First-principles data

1. intermetallic NbVCu [P2<sub>1</sub>/m]: r²SCAN product of resistivity and electron mean free path along the least favourable axis 20.4 ×10⁻¹⁶ Ω m²
2. intermetallic ScIr<sub>4</sub>ZnGa<sub>2</sub> [P4/mmm]: r²SCAN product of resistivity and electron mean free path along the least favourable axis 19.5 ×10⁻¹⁶ Ω m²
3. 1T-VSe2 [P-3m1]: r2SCAN+rVV10 product of resistivity and electron mean free path along the least favourable axis 282 ×10⁻¹⁶ Ω m², spin polarisation of the current -57 %
4. intermetallic Mg<sub>2</sub>Pd<sub>2</sub>Pt<sub>3</sub> [C2/m]: r²SCAN product of resistivity and electron mean free path along the least favourable axis 19.2 ×10⁻¹⁶ Ω m²
5. intermetallic Mg<sub>3</sub>Ag<sub>2</sub> [I4/mmm]: r²SCAN product of resistivity and electron mean free path along the least favourable axis 11.0 ×10⁻¹⁶ Ω m²
6. intermetallic Ba<sub>2</sub>AgIn<sub>3</sub>Ga<sub>4</sub> [P-4m2]: r²SCAN product of resistivity and electron mean free path along the least favourable axis 39.5 ×10⁻¹⁶ Ω m²
7. Ni<sub>2</sub>NbTeSe<sub>2</sub> [P2<sub>1</sub>/m]: r2SCAN+rVV10 product of resistivity and electron mean free path along the least favourable axis 305 ×10⁻¹⁶ Ω m²
8. Ba<sub>2</sub>Pt<sub>4</sub>Ga<sub>3</sub>Sb (barium platinum gallium antimonide) [P-4m2]: r²SCAN product of resistivity and electron mean free path along the least favourable axis 56.2 ×10⁻¹⁶ Ω m²
9. intermetallic Ca<sub>2</sub>ZnAl<sub>7</sub> [P-4m2]: r²SCAN product of resistivity and electron mean free path along the least favourable axis 73.4 ×10⁻¹⁶ Ω m²
10. intermetallic Sc<sub>3</sub>MoRu<sub>4</sub> [R-3m]: r²SCAN product of resistivity and electron mean free path along the least favourable axis 16.7 ×10⁻¹⁶ Ω m²
11. LaIrZn2Al [Imm2]: r²SCAN product of resistivity and electron mean free path along the least favourable axis 29.2 ×10⁻¹⁶ Ω m²
12. Cu<sub>3</sub>Mn<sub>4</sub>S<sub>8</sub> (copper manganese sulfide) [Cm]: r²SCAN product of resistivity and electron mean free path along the least favourable axis 96.3 ×10⁻¹⁶ Ω m², spin polarisation of the current 100 %
13. intermetallic V<sub>3</sub>NiRu<sub>2</sub> [Cmmm]: r²SCAN product of resistivity and electron mean free path along the least favourable axis 27.9 ×10⁻¹⁶ Ω m²
14. intermetallic Ti<sub>2</sub>Nb<sub>2</sub>Rh [I4/mmm]: r²SCAN product of resistivity and electron mean free path along the least favourable axis 24.6 ×10⁻¹⁶ Ω m²
15. intermetallic InGa<sub>3</sub> [P6<sub>3</sub>/mmc]: r²SCAN product of resistivity and electron mean free path along the least favourable axis 8.04 ×10⁻¹⁶ Ω m²
16. intermetallic LaPt<sub>2</sub>Ga<sub>2</sub> [I4/mmm]: r²SCAN product of resistivity and electron mean free path along the least favourable axis 23.4 ×10⁻¹⁶ Ω m²
17. CaIrSi3 [I4mm]: r²SCAN product of resistivity and electron mean free path along the least favourable axis 17.7 ×10⁻¹⁶ Ω m²
18. LaIr<sub>2</sub>SnGe (lanthanum iridium tin germanide) [P4/nmm]: r²SCAN product of resistivity and electron mean free path along the least favourable axis 44.7 ×10⁻¹⁶ Ω m²
19. intermetallic Sc<sub>2</sub>Ni<sub>9</sub>Cu [P4/mmm]: r²SCAN product of resistivity and electron mean free path along the least favourable axis 24.4 ×10⁻¹⁶ Ω m², spin polarisation of the current 20 %
20. intermetallic Y<sub>5</sub>Mg<sub>4</sub>Ru<sub>4</sub> [I4/m]: r²SCAN product of resistivity and electron mean free path along the least favourable axis 31.1 ×10⁻¹⁶ Ω m²
21. intermetallic Mg<sub>2</sub>AgZn<sub>16</sub> [R3m]: r²SCAN product of resistivity and electron mean free path along the least favourable axis 14.5 ×10⁻¹⁶ Ω m²
22. Ti5RuZn4 [P4/mmm]: r²SCAN product of resistivity and electron mean free path along the least favourable axis 52.1 ×10⁻¹⁶ Ω m²
23. intermetallic YTi<sub>2</sub>Ga<sub>4</sub> [I4/mmm]: r²SCAN product of resistivity and electron mean free path along the least favourable axis 24.2 ×10⁻¹⁶ Ω m²
24. intermetallic Rh<sub>3</sub>PdIn<sub>4</sub> [R-3m]: r²SCAN product of resistivity and electron mean free path along the least favourable axis 12.1 ×10⁻¹⁶ Ω m²